{"compound": "Cl2HK", "space_group": "R-3m, rhombohedral", "method": "hybrid DFT (HSE06)", "remark": "doubtful: it includes the strain energy of another functional's geometry", "energy relative to the P21/m structure [meV/atom]": -13.12}
{"compound": "AgAu", "space_group": "P4/nmm, tetragonal", "method": "RPA@r2SCAN", "remark": "doubtful: it includes the strain energy of another functional's geometry", "energy relative to the P21/m structure [meV/atom]": 42.13}